First-principles data

Crystal	Symmetry	Method	Result
monoclinic CrAs2 (chromium diarsenide)	C2/m	r2SCAN	NN As–As separation 2.43 Å; Cr–As nearest-neighbor distance 2.51 Å
orthorhombic samarium monoaluminate	-	r2SCAN	Al–O nearest-neighbor distance 1.90 Å; Sm–O nearest-neighbor distance 2.33 Å
cubic Hf4C3N	Pm-3m	r2SCAN	Hf–C nearest-neighbor distance 2.31 Å; Hf–N nearest-neighbor distance 2.31 Å
rhombohedral Li16Ta2ON8	R-3	r2SCAN	Ta–N nearest-neighbor distance 1.95 Å; Li–O nearest-neighbor distance 1.96 Å; Li–N nearest-neighbor distance 2.01 Å
YbO(OH)	P21/m	r2SCAN	O–H nearest-neighbor distance 0.96 Å; Yb–O nearest-neighbor distance 2.23 Å
tetragonal K2UGeO6	P42/m	r2SCAN	Ge–O nearest-neighbor distance 1.77 Å; U–O nearest-neighbor distance 1.83 Å; K–O nearest-neighbor distance 2.50 Å
monoclinic Al(OH)2Br·2H2O	C2/c	r2SCAN+rVV10	O–H nearest-neighbor distance 0.96 Å; Al–O nearest-neighbor distance 1.85 Å; H–Br nearest-neighbor distance 2.30 Å